P21/c monoclinic phase of ZrO2 with Si dopants occupying 6.25% of cation sites, coherent with the (001) plane of the polar phase at -1% biaxial strain, in its own most stable orientation, one SQS supercell (Zr30Si2O64) / r2SCAN+rVV10 (remark: not checked against measurements; the monoclinic phase is strongly distorted) / shortest edge of the pseudocubic cell 4.998 Å / middle edge of the pseudocubic cell 5.253 Å / longest edge of the pseudocubic cell 5.406 Å
calcium-doped ZrO2 in the polar Pca2_1 phase, Ca on 3.12% of cation sites with compensating V_O on 1.56% of O sites, coherent with the (111) plane of the polar phase at -2% biaxial strain, in its own most stable orientation, one SQS supercell (Zr31CaO63) / r2SCAN+rVV10 (remark: not checked against measurements) / shortest edge of the pseudocubic cell 5.033 Å / middle edge of the pseudocubic cell 5.072 Å / longest edge of the pseudocubic cell 5.228 Å
antipolar orthorhombic ZrO2 (Pbca) with 3.12% of the cations replaced by Sc and 1.56% of the anions by F, fully relaxed, single Zr31ScO63F SQS / DFT (LDA) (remark: not checked against measurements) / shortest edge of the pseudocubic cell 4.985 Å / middle edge of the pseudocubic cell 5.032 Å / longest edge of the pseudocubic cell 5.208 Å
antipolar orthorhombic (Pbca) Hf0.5Zr0.5O2 with Y on 6.25% of the cation sites and compensating vacancies on 1.56% of the O sites, clamped to the polar phase's (001) plane at +3% biaxial strain, in its own lowest orientation, one quasi-random Hf15Zr15Y2O63 cell / DFT (r2SCAN) (remark: not checked against measurements) / shortest edge of the pseudocubic cell 4.928 Å / middle edge of the pseudocubic cell 5.219 Å / longest edge of the pseudocubic cell 5.436 Å
Sn-doped antipolar o-HfO2 (Pbca) with Sn on 6.25% of cation sites and 3.12% of O sites vacant without charge compensation, fully relaxed, single Hf30Sn2O62 SQS / r2SCAN+rVV10 (remark: not checked against measurements) / shortest edge of the pseudocubic cell 4.972 Å / middle edge of the pseudocubic cell 5.071 Å / longest edge of the pseudocubic cell 5.224 Å
Cd-doped orthorhombic Pbcn HfO2 with 6.25% of cation sites doped and charge-compensating O vacancies on 3.12% of O sites, fully relaxed, single Hf30Cd2O62 SQS / DFT (PBEsol) (remark: not checked against measurements) / shortest edge of the pseudocubic cell 4.916 Å / middle edge of the pseudocubic cell 5.222 Å / longest edge of the pseudocubic cell 5.729 Å
antipolar orthorhombic Pbca HfO2 with 3.12% uncompensated O vacancies on the O sites, relaxed lattice, Hf32O62 simulation cell / DFT (PBEsol) (remark: not checked against measurements) / shortest edge of the pseudocubic cell 4.988 Å / middle edge of the pseudocubic cell 5.026 Å / longest edge of the pseudocubic cell 5.219 Å
non-polar orthorhombic (Pbcn) HfO2 with Zr on 25% of the cation sites, with the dopants filling adjacent cation planes in turn, normal to the polar phase's a axis, relaxed lattice, Hf24Zr8O64 simulation cell / DFT (PBEsol) / shortest edge of the pseudocubic cell 4.924 Å / middle edge of the pseudocubic cell 5.200 Å / longest edge of the pseudocubic cell 5.709 Å
aluminum and phosphorus co-doped tetragonal-phase HfO2 (P42/nmc), at 6.25% and 6.25% of cation sites, respectively, fully relaxed, single Hf28Al2P2O64 SQS / hybrid DFT (HSE06) (remark: not checked against measurements; the tetragonal cell is distorted, and is tetragonal only on average) / shortest edge of the pseudocubic cell 5.028 Å / middle edge of the pseudocubic cell 5.059 Å / longest edge of the pseudocubic cell 5.197 Å
m-HfO2 (P21/c) with Zr on 50% of cation sites, dopants filling adjacent cation planes in turn normal to the polar-phase b axis, relaxed lattice, Hf16Zr16O64 simulation cell / DFT (LDA) / shortest edge of the pseudocubic cell 5.067 Å / middle edge of the pseudocubic cell 5.161 Å / longest edge of the pseudocubic cell 5.228 Å
tetragonal (P42/nmc) Hf0.5Zr0.5O2 with Ba on 3.12% of the cation sites and compensating vacancies on 1.56% of the O sites, clamped to the polar phase's (001) plane at -2% biaxial strain, in its own lowest orientation, one quasi-random Zr16Hf15BaO63 cell / r2SCAN+rVV10 (remark: not checked against measurements; the tetragonal cell is distorted, and is tetragonal only on average) / shortest edge of the pseudocubic cell 4.942 Å / middle edge of the pseudocubic cell 5.167 Å / longest edge of the pseudocubic cell 5.196 Å
aluminum and tantalum co-doped tetragonal-phase Hf0.5Zr0.5O2 (P42/nmc), at 6.25% and 6.25% of cation sites, respectively, fully relaxed, single Hf14Zr14Al2Ta2O64 SQS / hybrid DFT (HSE06) (remark: not checked against measurements; the tetragonal cell is distorted, and is tetragonal only on average) / shortest edge of the pseudocubic cell 5.056 Å / middle edge of the pseudocubic cell 5.091 Å / longest edge of the pseudocubic cell 5.253 Å
P21/c ZrO2 with 3.12% of the cations replaced by Ca and 6.25% by Nb, fully relaxed, single Zr29Nb2CaO64 SQS / DFT (LDA) (remark: not checked against measurements) / shortest edge of the pseudocubic cell 5.080 Å / middle edge of the pseudocubic cell 5.180 Å / longest edge of the pseudocubic cell 5.233 Å
antipolar Pbca phase of Hf0.5Zr0.5O2 with Ca substituted on 3.12% of the cation sites and 1.56% of the O sites vacant for charge compensation, coherent with the (001) plane of the polar phase at -2% biaxial strain, in its own most stable orientation, one SQS supercell (Zr16Hf15CaO63) / DFT (r2SCAN) (remark: not checked against measurements) / shortest edge of the pseudocubic cell 4.954 Å / middle edge of the pseudocubic cell 5.164 Å / longest edge of the pseudocubic cell 5.268 Å
tetragonal (P42/nmc) ZrO2 with uncompensated vacancies on 3.12% of the O sites, stress-free, Zr32O62 cell / DFT (PBEsol) (remark: not checked against measurements) / shortest edge of the pseudocubic cell 5.064 Å / middle edge of the pseudocubic cell 5.064 Å / longest edge of the pseudocubic cell 5.166 Å
Al,Ti-codoped t-ZrO2 (P42/nmc) with 12.5% Al and 6.25% Ti on the cation sublattice and 3.12% of O sites vacant for charge compensation, fully relaxed, single Zr26Al4Ti2O62 SQS / DFT (PBEsol) (remark: not checked against measurements) / shortest edge of the pseudocubic cell 5.028 Å / middle edge of the pseudocubic cell 5.049 Å / longest edge of the pseudocubic cell 5.189 Å